DFT results

a-SiO<sub>2</sub> with an OH site density of 4.1 sites/nm², reaction Ru(chd)(CO)3 → Ru(chd)(CO)2* + CO (Ru(chd)(CO)3 = tricarbonyl(1,3-cyclohexadiene)ruthenium) at a full inhibitor layer of bis(dimethylamino)dimethylsilane (bound by SiMe2(NMe2)2 + H* → SiC4H12N* + C2H7N; 2.1 per nm²), less one molecule per cell,, 1.45 nm² surface unit cell, gas-phase pressure of 10 Pa by transition-state theory on optB88-vdW//r2SCAN+rVV10 (remark: not checked against measurements; one patch of a glass that a learned potential made; the reference layer relaxed to a lower form; the slab has a lower form; with estimated vibrations) => Arrhenius activation energy of the reaction from the adsorbed state (250 °C) 1.50 eV, log10 of the rate constant of the reaction from the adsorbed state in s⁻¹ (250 °C) 0.1, log10 of the reverse rate constant in s⁻¹ (250 °C) 10.9, Arrhenius activation energy of desorption of the gaseous product (250 °C) 0.29 eV, log10 of the rate constant of desorption of the gaseous product in s⁻¹ (250 °C) 10.7, log10 of the reaction probability per collision (250 °C) -10.5
clean W(110), reaction toluidine → C7H8N* + H* (by C-H scission; toluidine = p-toluidine), 1.13 nm² surface unit cell, gas-phase pressure of 10 Pa by transition-state theory on r2SCAN+rVV10 (remark: this method missed its lab check on sticking probabilities) => Arrhenius activation energy of the reaction from the adsorbed state (250 °C) 0.46 eV, log10 of the prefactor of the reaction from the adsorbed state in s⁻¹ (250 °C) 12.7, log10 of the rate constant of the reaction from the adsorbed state in s⁻¹ (250 °C) 8.2, log10 of the reverse rate constant in s⁻¹ (250 °C) 0.6, log10 of the reaction probability per collision (250 °C) 0.0